With r²SCAN+rVV10, we obtain for a shorted capacitor of polar (Pca21) Hf0.5Zr0.5O2 (001) between W(110) electrodes (8 cation planes thick, ordered alloy, bcc W strained to fit the film, single domain, polarization counted from cubic fluorite, with Ga in place of all the outermost cations and 1/2 O removed for each outermost cation at its top interface, polarized away from the top interface, at the interface that the polarization points toward) (remark: not checked against measurements; an interface reacted) an areal number density of film O to electrode W contacts of 8.8 per nm², a closest O(film)···W(electrode) contact of 2.01 Å, an average O–W contact length (O in the film, W in the electrode) of 2.07 Å, an areal number density of film Zr to electrode W contacts of 15.1 per nm², a closest Zr(film)···W(electrode) contact of 2.86 Å and an average Zr–W contact length (Zr in the film, W in the electrode) of 3.29 Å.
With r²SCAN+rVV10, we obtain for an orthorhombic (Pca2_1) ZrO2(001) ferroelectric capacitor with W(110) electrodes at zero bias (8 cation planes thick, bcc W strained to fit the film, abrupt single-domain model, polarization counted from cubic fluorite, with 1 O added for each outermost cation at its top interface, polarized toward the top interface, at the interface that the polarization points toward) (remark: not checked against measurements) an areal number density of film O to electrode W contacts of 28.8 per nm², a closest O(film)···W(electrode) contact of 2.03 Å, an average O–W contact length (O in the film, W in the electrode) of 2.16 Å, an areal number density of film Zr to electrode W contacts of 30.0 per nm², a closest Zr(film)···W(electrode) contact of 2.98 Å and an average Zr–W contact length (Zr in the film, W in the electrode) of 3.45 Å.